DFT results

formula	symmetry	case	functional	work function [eV]
Cu2TaPdTe4	P-42m	(100) surface	r2SCAN	4.58
L12 PdNi₃	Pm-3m, #221	(221) slab	r2SCAN	4.51
Ir₂Os	P3₁12, #151	(11-22) slab	r²SCAN+rVV10	5.16
RhCu₂SiS₄	I-42m, #121	(102) slab	r2SCAN	5.52
WNiB	Pnma	(013) surface, no spin	r2SCAN	4.85
TiW4C5	P63/mmc	(10-12) surface	r2SCAN	4.97
InTiRh₂	I4/mmm, #139	(213) slab	r2SCAN	4.02
Pd₄LaBaGe₂Si₂	P4/mmm, #123	(103) slab	r2SCAN	3.45
RePt4	I4/m	(121) surface	r2SCAN	5.52
Zn₂Hg₂Ag₃	I4/mmm, #139	(001) slab	r2SCAN	4.44
Nb5NiGe3	P63/mcm	(10-10) surface	r2SCAN	4.57
In₂AgZr₅	I4/mcm, #140	(101) slab	r2SCAN	3.80